[r²SCAN + harmonic transition-state theory] Si2Ti (Fddd), interstitial helium (He_i) diffusion, with a the shortest axis and c the longest, in the fastest direction, along [001], under 1 bar of He, as if the solution stayed dilute and no compound formed (remark: not checked against measurements): log₁₀[Φ/(atoms m⁻¹ s⁻¹)] at 100 °C = -40.9, log₁₀[Φ/(atoms m⁻¹ s⁻¹)] at 400 °C = -15.3, log₁₀[Φ/(atoms m⁻¹ s⁻¹)] at 800 °C = -3.4
[r²SCAN+rVV10//rev-vdW-DF2] elementary step SiFI3* + * → SiFI2* + I* on tetragonal MoSi2(112) with Si termination (remark: the same calculation in rev-vdW-DF2 missed its lab check; an adsorbate has partly split): activation energy (Ea) relative to the adsorbed reactant state = 0.01 eV